[HISS] Nd4InSbS9 (space group P4_32_12, #96), using the r²SCAN-relaxed structure (remark: 4f levels left out): calculated band gap = 3.54 eV; vs experiment: Nd4InSbS9 (tetragonal): band gap 2.12 eV
[r²SCAN+D4] InVO4 (space group Cmcm): calculated smallest direct gap = 3.60 eV
[rev-vdW-DF2] Heusler Fe2MnSi: formation enthalpy = -0.35 eV atom⁻¹
[OFR2] Mn5Si3-type pentatitanium trisilicide: Ti spin moment = 0.00 μB